Calculated properties

At the r2SCAN meta-GGA level, the (10-10) facet of Mg3Pd2RhY3 (#189) (6.3 Å thick layer) (remark: doubtful) shows a density of states within about 0.2 eV of the Fermi level of 0.667 states/eV per atom.